When Pnma MoO3(100) on Fm-3m PbS(100) is calculated with r²SCAN+rVV10, the work of separation is 0.46 J/m², the shortest interatomic distance across the interface is 2.62 Å and the dipole potential step across the interface is 2.41 eV.

When FePt(101) on a RbPrSe2(10-14) substrate is calculated with r²SCAN+rVV10 (remark: this method failed a lab check: work of separation), the work of separation is 1.32 J/m².

We ran r²SCAN+rVV10 on ZrN(100) on a Na3Sb(0001) substrate (remark: this method failed a lab check: work of separation) and found that its work of separation is 0.56 J/m².

When Ca(001) on TiAl-ended Ti3AlC(001) (antiperovskite structure) is calculated with r²SCAN+rVV10, the work of separation is 1.40 J/m², the work of adhesion (capped at twice the metal surface energy) is 1.10 J/m², the contact angle is 0 degrees and the interfacial distance is 2.64 Å.